Simulation summary

At the Stillinger-Weber (force field) level, HgZn$_{2}$STe$_{2}$ (Imm2) (remark: without LO-TO splitting) shows a maximum zone-center phonon frequency (no LO-TO splitting) of 410 1/cm.

At the PBEsol level, SnTlAgClF$_{5}$ (P1) shows a Voigt–Reuss–Hill shear modulus of 5.39 GPa, a Hill-averaged Young's modulus of 14.43 GPa, a maximum phonon frequency at Γ (simulation cell) of 517.6 1/cm, an energy relative to the composition-weighted average of AgTlSnF$_{6}$ and AgTlSnCl$_{6}$ in their P312 forms of -11.73 meV atom⁻¹, a VRH Poisson's ratio of 0.340 and a v$_{L}$ (polycrystal) of 2.095 km s⁻¹.

According to r2SCAN, Mg3Au2Zn (Cmmm) has a heat of formation of -0.45 eV/atom.

At the MACE-MPA-0 (machine-learned potential) level, IrTi (Cmmm) (+1.5% biaxial strain in the (001) plane) shows a strain energy per atom of 8.176 meV atom⁻¹ and a half-trace of the in-plane stress tensor (compression negative) of 5.820 GPa.

According to r2SCAN, Zr$_{2}$Ta (I4/mmm) has a volume of 21.9 Å^3/atom.

According to r2SCAN, Mo$_{2}$HfN (P4/nmm) (remark: without LO-TO splitting) has a maximum zone-center phonon frequency (no LO-TO splitting) of 583 1/cm.

According to HSEsol, Al$_{2}$BP$_{2}$As (P3m1) (-1% biaxial strain in the (10-10) plane) has a calculated E$_{g}$ of 1.59 eV.

According to SevenNet-l3i5 (machine-learned potential), NbTaHfC$_{3}$ (I4mm) has a C44 of 130.4 GPa, a VRH Poisson's ratio of 0.254, a v$_{L}$ (polycrystal) of 6.581 km s⁻¹, a transverse sound velocity v$_{t}$ of the polycrystalline aggregate of 3.779 km s⁻¹ and an elastic-constant Debye temperature T$_{D}$ of 549.5 K.

At the PBEsol level, V$_{3}$NbO$_{10}$ (P1) shows an average electronic part of the relative permittivity of 4.126 and a zero-frequency electronic refractive index (directional average) of 2.031.

According to PBEsol, Ga$_{5}$InNPSb$_{4}$ (Pmm2) (remark: doubtful: the cell and its end members may not have kept one structure) has an energy relative to the composition-weighted average of In$_{6}$NPSb$_{4}$ and Ga$_{6}$NPSb$_{4}$ in their Pmm2 forms of -30.51 meV atom⁻¹.

At the HSE06+D3(BJ) level, SiSSe (Cmmm) (at 2 GPa) shows a calculated E$_{g}$ of 2.95 eV.

At the HSE06 level, TiMo$_{2}$Te$_{6}$ (C2/m) (remark: doubtful) shows a mean density of states in a window of roughly ±0.2 eV centred on E$_{F}$ of 0.217 states/eV per atom.